Calculated properties

Formula	Case	Theory	Force pulling the S atom back toward the surface at 127.18 fs [eV/Å]
(110) surface of molybdenum, initially bare, with 14.3 sulfur atoms added per square nanometer	recoil ejection of S from the surface, 6.231 eV primary knock-on atom S in the topmost position, 1 S–Mo bond to the slab, directed along the normal toward vacuum, 0.84 nm² cell, 0 K, one simulation	r2SCAN molecular dynamics	0.22